Formula & Symmetry & System & expt. & Theory & Remark & Result \\
\hline
Sn2GeTe3 & P-3m1 & +2.4% uniaxial strain along [1-100], other dimensions held & - & optB88-vdW & doubtful: the gap is so narrow that the bands may be crossed or inverted & computed band gap 0.13 eV \\
NiAs-type molybdenum mononitride & P6_3/mmc, hexagonal & - & MoN (hexagonal): density = 9.18 g/cm³ (theoretical (full) density) & PBEsol & - & cell parameter a 2.826 Å; lattice parameter c 5.643 Å; crystal density 9.359 g cm⁻³; mean distance to the closest neighbouring atom 2.157 Å; smallest first-neighbour distance of nitrogen 2.157 Å; maximum first-shell bond length around nitrogen 2.157 Å \\
CsLiTa2O6 & R3m, rhombohedral & - & - & PBE & - & V/N 13.8 Å³ per atom \\
InGaPSb & P222_1, orthorhombic & keeping the InGaAsSb lattice & - & MACE-MPA-0 (machine-learned potential) & without LO-TO splitting & highest optical phonon frequency at Γ 275 cm⁻¹ \\
AsSbSeTe2 & - & sheet & - & PBE & doubtful & electron affinity χ 4.86 eV \\
Mg2SSe & P3m1, trigonal & P = 1 GPa & - & LDA & - & computed band gap 2.58 eV \\
pyrochlore La2Hf2O7 & Fd-3m & - & - & PBEsol & - & V/N 14.0 Å³ per atom \\
BiSbSe3 & - & sheet, -1% biaxial strain in its plane & - & PET-MAD-S 1.6 (machine-learned potential) & without LO-TO splitting & highest optical phonon frequency at Γ 205 cm⁻¹ \\